Computed values

Within RPBE, η2-CuAl (C2/m) (remark: not checked against measurements) is found to have a ballistic conductance per unit area across the (111) plane of 0.631 ×10¹⁵ S/m² and a ballistic conductance per area, mean over all planes of 0.611 ×10¹⁵ S/m². Migration of the S interstitial in ruthenium monosilicide (Pm-3m, No. 221) was studied in PBEsol + harmonic transition-state theory on rescaled r2SCAN geometries and vibrations (remark: not checked against measurements; the small cell strains the interstitial, raising its energy; the small cell strains the saddle, raising its energy; most of the impurity would be trapped at vacancies, so a measured diffusivity would be lower), where its log₁₀ D (D in m²/s) at 100 °C equals -20.9, its log₁₀ D (D in m²/s) at 400 °C equals -14.7, its log₁₀ D (D in m²/s) at 800 °C equals -11.8, its Arrhenius activation energy E_a of diffusion at 400 °C equals 1.03 eV and its base-10 logarithm of the Arrhenius prefactor for diffusion in m²/s at 400 °C equals -7.0. Within optB88-vdW//rev-vdW-DF2, iPr-dad adsorbed on Ni/Si-terminated NiSi(111) (iPr-dad: 1,4-diisopropyl-1,4-diazabutadiene) (remark: the same calculation in rev-vdW-DF2 missed its lab check; the surface itself rearranges) is found to have an energy of adsorption (negative = exothermic) of -3.49 eV and a formation energy referenced to gas-phase CH4, NH3 and H2 of 4.69 eV. Within rev-vdW-DF2//r2SCAN+rVV10, NEt3 adsorbed on α-cristobalite SiO2(101) with 2.4 OSiMe3 and 2.4 OH per nm² (0.61 intact molecules per nm²) (remark: not checked against measurements; distant slab atoms move, so it may depend on the cell's size; one of several forms of this termination) is found to have an adsorption energy, defined as E(adsorbate/surface) − E(surface) − E(free adsorbate) of -0.49 eV. Within ωB97M-V//ωB97X-D3(BJ), the gas-phase dissociation GaH(OtBu)⁻ → GaH + OtBu⁻ (remark: not checked against measurements) is found to have a 0 K dissociation energy of 2.11 eV. Within transition-state theory on rev-vdW-DF2//r2SCAN+rVV10 (no better than guessing on published processes), the initial uptake of tricarbonyl(cycloheptatriene)molybdenum after the inhibitor aniline (100 Pa; a full layer wherever it stays) on W(110) (bare) against a-Si3N4 terminated by NH2 at 4.3 per nm² and NH at 4.3 per nm² (precursor pressure at the surface 10 Pa) (remark: this method missed its lab check on sticking probabilities; first steps on ideal surfaces, not a film's selectivity; one patch of a glass that a learned potential made; the slab has a lower form; this approach missed its lab check on selectivity; uptake on W(110) may be too high) is found to have a log10 of the ratio of the uptake rate on W(110) to that on Si3N4 at 150 °C of 15.4, a log10 of the ratio of the uptake rate on W(110) to that on Si3N4 at 250 °C of 13.5 and a log10 of the ratio of the uptake rate on W(110) to that on Si3N4 at 350 °C of 11.4. the ligand-exchange equilibrium [Sb(OH)6]⁻ + HF ⇌ [SbF(OH)5]⁻ + H2O in water was studied in LC-ωPBE-D3(BJ)/SMD//B3LYP-D4 with no outer waters (remark: not checked against measurements, and ωB97M-V/SMD's mean absolute error on binding constants is 8.1 log units), where its log K at 25 °C equals 8.7. A C atom (bonded to 2 H, C and S) of intact adsorbed EtSH on (2×2)-O_hcp/Ru(0001) at θ_O = 0.25 (at a coverage of 0.99/nm²) was studied in r2SCAN on r2SCAN+rVV10 geometries, where its ground-state Bader charge of C equals -0.08 e, its q_Bader(C) with the core hole (hole charge included) equals -1.09 e and its extra electrons in the adsorbate's Bader volumes with the core hole relative to the ground state (overestimate of charge transfer) equals 0.56. The perfect screw dislocation in SiC (F-43m) (Burgers vector 1/2⟨110⟩, line along ⟨110⟩, core structure: shuffle set, in the middle of a six-membered ring, dipole array with cores 15 Å apart) was studied in r2SCAN (remark: not checked against measurements), where its shortest Si-C bond length at the dislocation core equals 1.80 Å and its maximum Si–C bond length at the dislocation core equals 2.13 Å. Within PBEsol, LiZnGe (P-6m2, No. 187) (structure optimized with r2SCAN) is found to have a ballistic conductance per unit area across the (0001) plane of 0.209 ×10¹⁵ S/m², a ballistic conductance per unit area across the (10-10) plane of 0.349 ×10¹⁵ S/m², a ballistic conductance per unit area across the (11-20) plane of 0.342 ×10¹⁵ S/m² and a ballistic conductance per unit area across the (10-11) plane of 0.331 ×10¹⁵ S/m². Within rev-vdW-DF2//r2SCAN+rVV10, the reaction O-H* + Hf(NO3)4 → O-Hf(NO3)3* + HNO3 on β-Si3N4(0001) with 6.0 OH and 6.0 NH per nm² (1.50 nm² cell) (remark: r2SCAN+rVV10 missed its lab check on barriers; the slab has a lower form) is found to have an E_TS − E(separated reactants) of -0.45 eV. Within PBEsol ΔSCF on r2SCAN+rVV10 geometries, a Hf atom (bonded to 4 Cl, and to F of the surface) of intact adsorbed HfCl4 on F-terminated Si(100)-(2×1) (one F per dimer atom) (at a coverage of 0.85/nm²) (remark: its lab check passed, but had no case like this; its calibration, in a metal, may not carry over; at best metastable, as a reacted form is lower; less sure, as electrons probably drifted into a level that the hole pulls down; less sure for a transition metal in a compound) is found to have an E_B(Hf 4f7/2) (adsorbate-free surface E_vac = 0, calibrated to one experimental line) of 22.91 eV. Within r2SCAN + Landauer transport, the Σ29 (423)[11-2] symmetric tilt grain boundary in fcc Al (remark: this method missed its lab check) is found to have a RA product of 0.430 fΩ m², an electron reflection coefficient R (mean) of 37.5 % and a G/A (Landauer) of 0.8718 ×10¹⁵ S/m². Within ωB97M-V//ωB97X-D3(BJ), the gas-phase dissociative ionization e⁻ + Mo(cod)(CO)3 → Mo(CO)3 + cod⁺ + 2 e⁻ (cod: 1,5-cyclooctadiene) (remark: not checked against measurements) is found to have a reaction threshold energy from thermochemistry at 0 K of 10.84 eV. Within r2SCAN, an O vacancy with added NH near the interface of amorphous Al2O3 on amorphous InGa3Zn2O8 (0.3 Å into the amorphous InGa3Zn2O8 from interface 1) (remark: one site in one model; includes a wider rearrangement of the stack; a lower structure may be missing; the passivant doesn't stay bonded at the defect; not checked against measurements) is found to have an E_b vs. free NH radical (E_F = E_VBM of a-InGa3Zn2O8, positive if bound) of 1.26 eV. A Ga atom (in C2H6Ga; bonded to 2 C, and to 2 O of the surface) of reacted GaMe3 (split into C2H6Ga (on O) and CH3 (on Ga)) on bare amorphous InGaZnO4 (coverage 0.86 per nm²) was studied in r2SCAN on r2SCAN+rVV10 geometries (remark: one small patch, and a learned potential made the glass; other products may be lower), where its ground-state Bader charge of Ga equals 1.48 e, its q_Bader(Ga) with the core hole (hole charge included) equals 1.80 e and its extra electrons in the adsorbate's Bader volumes with the core hole relative to the ground state (overestimate of charge transfer) equals 0.27. Within r2SCAN+rVV10 with HSE06 band edges, Sn on Zn's site in ZnTe (F-43m) (remark: such peaks were too low in GaN) is found to have a photoluminescence peak energy for radiative recombination of a conduction-band electron with the defect in charge state +1 of 0.82 eV. A Zn atom (bonded to 4 O; 3.94 Å from the defect) (the lower in coupling of 2 such) at an O vacancy holding two H (charge +2; as one H on metal and a hydroxyl; the missing O was bonded to 2 In and 2 Zn; nearest metals Zn at 2.0 Å, In at 2.1 Å, In at 2.6 Å, Zn at 3.0 Å and Zn at 3.0 Å) in amorphous ternary oxide containing indium and zinc in a mole ratio of 1 to 2 was studied in HSE06 on r2SCAN geometries (remark: such values missed their lab check; a learned potential made the glass), where its C_Q (e²qQ/h) of ⁶⁷Zn equals 28.5 MHz. Within optB88-vdW//rev-vdW-DF2, an overlayer of CO on Si-terminated HfSi(210) (b < c < a setting) (A = 1.07 nm²) (remark: not checked against measurements) is found to have an average adsorption energy per adsorbate at a coverage of 0.9 nm⁻² (negative if bound) of -1.39 eV, an average adsorption energy per adsorbate at a coverage of 3.7 nm⁻² (negative if bound) of -1.34 eV, an average adsorption energy per adsorbate at a coverage of 5.6 nm⁻² (negative if bound) of -1.35 eV, an average adsorption energy per adsorbate at a coverage of 7.5 nm⁻² (negative if bound) of -1.32 eV, an average adsorption energy per adsorbate at a coverage of 9.4 nm⁻² (negative if bound) of -1.21 eV and an average adsorption energy per adsorbate at a coverage of 11.2 nm⁻² (negative if bound) of -1.06 eV. Within r2SCAN, In on Ta's site in amorphous Ta36Si14N50 (mean over sites) (remark: not checked against measurements; a learned potential made the glass; other atoms move most in some hops; only 1 site gave a value; sites were chosen for an easy hop of the host's atom) is found to have a migration barrier into a neighboring Ta vacancy of 0.60 eV. Within PBEsol + Landauer transport, the fcc Ir(111) / 12.1 H atoms per nm² / fcc Ir(111) junction (listed from the bottom up, close-packed rows parallel, the two leads aligned) (remark: the same calculation in r2SCAN missed its lab check on sharp joins of pure metals; an idealized interface) is found to have a RA product of 0.279 fΩ m², an electron reflection coefficient R (mean) of 34.6 % and a G/A (Landauer) of 1.239 ×10¹⁵ S/m². H_O (one H on an O site) in amorphous In-Ga-Zn oxide with In:Ga:Zn = 1:1:2 (H bound to In/Zn at 1.81/1.82 Å, q = +1, no O closer to H than the one at 2.92 Å) was studied in r2SCAN (remark: a learned potential made the glass; this method's wavenumbers just missed their lab check), where its ω_max of H (harmonic) equals 1515 cm-1 and its H Bader charge equals -0.41 e. The reaction PhPO3H2 → C6H6O3P* + H* (by C-H scission; PhPO3H2 = phenylphosphonic acid) on Mo(110) (clean surface) (in-plane cell area 1.12 nm², pressure of the gas 10 Pa) was studied in transition-state theory on rev-vdW-DF2//r2SCAN+rVV10 (remark: this method missed its lab check on sticking probabilities; assumes that the H is carried off; with estimated vibrations), where its log10(r_net / s⁻¹) per site at 150 °C, competing reactions neglected equals 4.1, its log10(r_net / s⁻¹) per site at 250 °C, competing reactions neglected equals 4.3, its log10(r_net / s⁻¹) per site at 350 °C, competing reactions neglected equals 4.2 and its log10(r_net / s⁻¹) per site at 450 °C, competing reactions neglected equals 4.2. Within LAK + defect scattering theory, the O_{i} defect in tungsten (Im-3m, No. 229) (remark: spin-orbit coupling would change it) is found to have a dρ_0/dc (c → 0) of 8.07 μΩ cm per at.%. Within RPBE//r2SCAN+rVV10, the removal of one surface atom as InH(g) on H adsorbed on clean InP(110), coverage 4.1 nm⁻² (cell area 1.47 nm²) (remark: not checked against measurements; an upper bound) is found to have a removal energy at the easiest site found, with any ligands taken from the surface of 2.85 eV. The reaction SiH2Cl2(g) → SiHCl2* + H* (dissociative adsorption) at neighbouring atoms of two dimers in one row (bare Ge and bare Ge) on bare Si(001)-2×1 surface (surface supercell of 2.36 nm²) was studied in r2SCAN+rVV10 (remark: not checked against measurements; a state with two lone dangling bonds may have a lower, spin-polarized form), where its E(product) − E(separated reactants) equals -1.68 eV. gaseous SO3 (name: sulfur trioxide) was studied in binary-encounter-Bethe (BEB) theory on Hartree-Fock orbitals with an ωB97M-V threshold (remark: not checked against measurements), where its Maxwellian electron-impact ionization rate coefficient at T_e = 2 eV equals 1.8e-17 m³/s, its Maxwellian electron-impact ionization rate coefficient at T_e = 3 eV equals 2.7e-16 m³/s, its Maxwellian electron-impact ionization rate coefficient at T_e = 5 eV equals 3e-15 m³/s and its Maxwellian electron-impact ionization rate coefficient at T_e = 10 eV equals 2.4e-14 m³/s. Within r2SCAN+rVV10, a short-circuited W(110)/Hf0.5Zr0.5O2(001)/W(110) capacitor with a polar Pca2_1 film (8 cation planes thick, ordered alloy, bcc W strained to fit the film, abrupt single-domain model, polarization counted from cubic fluorite, with 1/6 O added for each outermost cation at its top interface, polarized away from the top interface, at the interface that the polarization points toward) (remark: not checked against measurements) is found to have an O(film)–W(electrode) contacts per unit interface area of 8.8 per nm², a shortest distance from a film oxygen atom to an electrode tungsten atom of 2.02 Å, a mean contact distance d(O_film–W_electrode) of 2.09 Å, a Zr(film)–W(electrode) contacts per unit interface area of 15.1 per nm², a shortest distance from a film zirconium atom to an electrode tungsten atom of 2.81 Å and a mean contact distance d(Zr_film–W_electrode) of 3.25 Å. The 11 O atoms (those within 4 Å of the defect) at an O vacancy (charge +2; the missing O was bonded to 3 In and 1 Zn; nearest metals In at 2.4 Å, In at 2.6 Å, Zn at 2.6 Å, In at 2.7 Å and In at 3.3 Å) in amorphous 4:1:1 indium-gallium-zinc oxide was studied in r2SCAN (remark: not checked against measurements; a learned potential made the glass; without the cell's charged background, about 0.2 eV higher per unit of positive charge), where its average initial-state O 1s BE shift vs. the same atoms in the defect-free cell equals 0.14 eV. Within rev-vdW-DF2, the reaction Al(CH3)2* + NiCl2* → Al(CH3)2Cl* + NiCl* on the Al/Ni-terminated NiAl(110) surface (remark: this method puts whole depositions too far uphill) is found to have a ΔE_rxn (species adsorbed separately) of -0.04 eV. A surface O atom (bonded to 3 Al, and to Hf of the adsorbate; level with the adsorbate-free surface's top heavy atom; one of 3 alike) beside intact adsorbed HfI4 on pristine α-Al2O3(0001) (at a coverage of 0.73/nm²) was studied in PBEsol ΔSCF on r2SCAN+rVV10 geometries (remark: its lab check passed, but had no case like this; at best metastable, as a reacted form is lower), where its E_B(O 1s) (adsorbate-free surface E_vac = 0, calibrated to one experimental line) equals 536.41 eV and its O 1s binding energy shift relative to the substrate peak equals 0.95 eV. Within ωB97M-V without VV10//ωB97X-D3(BJ), gaseous GeMe2(CF3) (name: dimethyl(trifluoromethyl)germanium) is found to have a total dipole moment of 3.06 D.